Ti<sub>2</sub>WNi (Fm-3m) / DFT-PBEsol / near-Fermi-level density of states (DOS, window half-width ≈ 0.4 eV): 0.679 states/eV per atom
alpha-Pt<sub>2</sub>Si / DFT-PBEsol / near-Fermi-level density of states (DOS, window half-width ≈ 0.4 eV): 0.266 states/eV per atom / G<sub>Hill</sub>: 79.07 GPa / E<sub>VRH</sub>: 212.9 GPa / elastic stiffness constant C<sub>11</sub>: 328.9 GPa / elastic stiffness constant C<sub>12</sub>: 223.5 GPa / elastic stiffness constant C<sub>13</sub>: 177.4 GPa
Ni$_2$In$_3$ (P$\bar{3}$m1, no. 164), erbium on the indium site (11-fold site), 1 of 18 replaced / optB88-vdW+U+SOC / near-Fermi-level density of states (DOS, window half-width ≈ 0.4 eV): 0.375 states/eV per atom / total spin moment per cell: 2.977 Bohr magnetons / largest single-site spin moment (m<sub>max</sub>): 2.867 Bohr magnetons / maximum absolute local orbital moment: 2.127 Bohr magnetons
SrAuSbSe3 (P21/m), Y substituting for Sr, 1 in 4 / DFT-PBEsol / near-Fermi-level density of states (DOS, window half-width ≈ 0.4 eV): 0.213 states/eV per atom
ordered Ta<sub>0.5</sub>Nb<sub>0.5</sub>N (P3m1), O<sub>N</sub> (site 3 of 8), 3.12% O / DFT-PBEsol / near-Fermi-level density of states (DOS, window half-width ≈ 0.4 eV): 0.176 states/eV per atom
Au<sub>9</sub>AgIn<sub>2</sub> (P4/mmm), neutral Ag<sub>i</sub>, 24-atom cell / DFT-PBEsol (remark: doubtful) / near-Fermi-level density of states (DOS, window half-width ≈ 0.4 eV): 0.299 states/eV per atom
Y<sub>8</sub>SiSe<sub>3</sub>S<sub>4</sub> (R-3m) / rMS-RPBEl / near-Fermi-level density of states (DOS, window half-width ≈ 0.4 eV): 0.362 states/eV per atom
Ag<sub>3</sub>AsO<sub>4</sub> (P-43n), Ta<sub>As</sub>, 25% Ta / DFT-PBEsol / near-Fermi-level density of states (DOS, window half-width ≈ 0.4 eV): 0.308 states/eV per atom
In<sub>3</sub>AlN<sub>3</sub>As (P3m1), neutral As<sub>In</sub> (site 2 of 3), 32-atom cell / DFT-HSE06 / near-Fermi-level density of states (DOS, window half-width ≈ 0.4 eV): 0.054 states/eV per atom
Sc<sub>3</sub>AsS<sub>2</sub> (P-3m1) / DFT-PBEsol / near-Fermi-level density of states (DOS, window half-width ≈ 0.4 eV): 0.424 states/eV per atom
K2V2H3FCl4 (Fmmm) / N12 / near-Fermi-level density of states (DOS, window half-width ≈ 0.4 eV): 0.509 states/eV per atom / spin polarization ratio near the Fermi energy: 99.99 % / largest single-site spin moment (m<sub>max</sub>): 1.820 Bohr magnetons
SrAl<sub>6</sub> (P4/mmm) / r²SCAN-L / near-Fermi-level density of states (DOS, window half-width ≈ 0.4 eV): 0.299 states/eV per atom
Mn<sub>2</sub>Co<sub>4</sub>Au<sub>2</sub>N (I4/mmm) / DFT-PBEsol / near-Fermi-level density of states (DOS, window half-width ≈ 0.4 eV): 0.866 states/eV per atom / spin polarization ratio near the Fermi energy: -14.48 % / largest single-site spin moment (m<sub>max</sub>): 2.608 Bohr magnetons
SrCu<sub>12</sub> (C2/m), neutral V<sub>Cu</sub> (12-fold site), 26-atom cell / DFT-r2SCAN / near-Fermi-level density of states (DOS, window half-width ≈ 0.4 eV): 0.321 states/eV per atom
Sc<sub>2</sub>Ru<sub>3</sub>Sn (P-3m1) / DFT-HSE06 / near-Fermi-level density of states (DOS, window half-width ≈ 0.4 eV): 0.456 states/eV per atom
La<sub>4</sub>Si<sub>2</sub>Sb (I-42d) / HISS+SOC / near-Fermi-level density of states (DOS, window half-width ≈ 0.4 eV): 0.598 states/eV per atom
ZrRuAl (P31m) / r²SCAN+SOC / near-Fermi-level density of states (DOS, window half-width ≈ 0.4 eV): 0.649 states/eV per atom
CaNb<sub>3</sub>O<sub>6</sub> (Immm), Zr<sub>Nb</sub> (6-fold site), 1 in 12 / r²SCAN+D3(BJ)-ATM / near-Fermi-level density of states (DOS, window half-width ≈ 0.4 eV): 0.306 states/eV per atom
Mg<sub>2</sub>Cu<sub>3</sub>P (P6<sub>3</sub>/mmc), Au<sub>Mg</sub>, 1 in 12 / DFT-PBEsol / near-Fermi-level density of states (DOS, window half-width ≈ 0.4 eV): 0.227 states/eV per atom
La<sub>3</sub>Rh<sub>2</sub>In<sub>3</sub> (P-62m) / HSEsol / near-Fermi-level density of states (DOS, window half-width ≈ 0.4 eV): 0.575 states/eV per atom
Ca<sub>2</sub>AgAl<sub>7</sub> (P4mm), neutral V<sub>Ag</sub>, 40-atom cell / DFT-HSE06 / near-Fermi-level density of states (DOS, window half-width ≈ 0.4 eV): 0.219 states/eV per atom
Sc2Zr3Co2 (P-1) / DFT (LDA) / near-Fermi-level density of states (DOS, window half-width ≈ 0.4 eV): 1.185 states/eV per atom
LaZnSi (P6<sub>3</sub>/mmc), neutral C<sub>i</sub>, 36-atom cell / DFT-r2SCAN / near-Fermi-level density of states (DOS, window half-width ≈ 0.4 eV): 0.469 states/eV per atom
Ca<sub>3</sub>Cu<sub>8</sub>Ga<sub>3</sub> (P-1), neutral V<sub>Ca</sub> (4-fold site), 28-atom cell / MS-PBEl / near-Fermi-level density of states (DOS, window half-width ≈ 0.4 eV): 0.408 states/eV per atom